First-principles data

* Pd5ZnAl2 (space group Cmmm): AM05 mean density of states in a window of roughly ±0.2 eV centred on EF 0.193 states/eV per atom